r2SCAN+rVV10 predicts that the (110) surface of Li2HgTl (P4/mmm) has an E_surf of 0.64 J/m2. r2SCAN meta-GGA predicts that the Cd2SnGeP4 (103) surface (I-4) has an E_surf of 0.75 J/m2. r2SCAN meta-GGA gives the Sc4ZrO (10-1) surface (C2/c) an E_surf of 1.54 J/m2. r2SCAN+U gives the (010) surface of Zn9Mn3(PO4)8 (P-1) an E_surf of 0.59 J/m2. r2SCAN meta-GGA predicts that the LaFeGe3 (112) surface (I4mm) has an E_surf of 1.02 J/m2. r2SCAN+rVV10 gives the SrPd5 (10-10) surface (P6/mmm) an E_surf of 1.61 J/m2. r2SCAN+rVV10 gives the SrPd3Bi2 (401) surface (C2/m) (remark: perhaps lowered by a distortion) an E_surf of 0.89 J/m2. r2SCAN meta-GGA gives the (110) surface plane of CdTeO4 (cadmium tellurate) (Pbcn) an E_surf of 0.59 J/m2. r2SCAN meta-GGA gives the Zr9Mo4Co (11-20) surface (P6_3/mmc) (no spin) an E_surf of 2.10 J/m2. r2SCAN meta-GGA gives the Y6Pt2C (201) surface (C2/m) an E_surf of 1.01 J/m2. r2SCAN+rVV10 gives the (100) surface of pyrite-type ZnSe2 (Pa-3) an E_surf of 0.42 J/m2. r2SCAN meta-GGA gives the Hf3ZrN2 (20-1) surface (Pm) an E_surf of 2.06 J/m2. r2SCAN+rVV10 predicts that the Zr2GeTe (10-11) surface (P6_3/mmc) has an E_surf of 1.46 J/m2. r2SCAN meta-GGA predicts that the (001) surface of Y5BS4 (I4/m) has an E_surf of 0.77 J/m2. r2SCAN+rVV10 gives the (100) surface of Hf2Sb3Te (Pnnm) an E_surf of 0.84 J/m2. r2SCAN+rVV10 predicts that the (132) surface of Hg4BeSe5 (I-4) has an E_surf of 0.36 J/m2. r2SCAN+rVV10 predicts that the CuInSiTe4 (102) surface (I-4) has an E_surf of 0.53 J/m2. r2SCAN+rVV10 gives the InSb3Se6 (10-2) surface (P2_1/m) an E_surf of 0.29 J/m2. DFT (PBEsol) predicts that the Y2AlGe3 (001) surface (Pnma) has an E_surf of 1.08 J/m2. r2SCAN meta-GGA gives the (110) surface of Cu6ZnFe2Sn3S12 (I-4) (remark: may be polar) an E_surf of 0.49 J/m2. r2SCAN+rVV10 predicts that the double perovskite LiSr2ReO6 (101) surface (I4/m) has an E_surf of 0.90 J/m2. r2SCAN meta-GGA predicts that the CeMg2Si2-type BaPd2As2 (112) surface has an E_surf of 0.75 J/m2. r2SCAN+rVV10 predicts that the Ag2HgGeTe4 (102) surface (I-42m) has an E_surf of 0.37 J/m2. r2SCAN meta-GGA gives the Ag4HgGe2S7 (010) surface (Cc) (remark: perhaps lowered by a distortion) an E_surf of 0.37 J/m2.